First-principles data

Formula, Symmetry, Case, Method, Remark, Net moment [μB/atom]
RuCo, "Pm-3m, no. 221", -, RPBE, -, 0.81
Co3Cu3Sb2, "P4mm, no. 99", -, PBEsol, doubtful, 0.36
MnSnSe3, "R3, no. 146", uniaxial strain ε = -2% along [0001], HSE06, -, 0.76
Co2Pt2PdNi, "C2/m, no. 12", at a pressure of 3 GPa, LDA, -, 0.89
Fe3Co4Ni2Si3, P-3m1, "+2% biaxial strain in the (0001) plane, other dimensions held", PBE, -, 1.18
MnFePtNi, "Cmmm, no. 65", at a pressure of 4.5 GPa, WC, -, 0.93
InVTe3, P3m1, -, PBE+D3(BJ), -, 0.40
MnFeSb, "P-62m, no. 189", -, LDA, -, 1.53